Computed values

the reaction cyclo[C(CH2O)CHCHCHCH]* + O* → cyclo[C(CHO)CHCHCHCH]* + OH* on Rh(100) was studied in optB88-vdW//rev-vdW-DF2 (remark: the same calculation in rev-vdW-DF2 missed its lab check), where its transition-state energy relative to the separately adsorbed reactants equals 1.25 eV.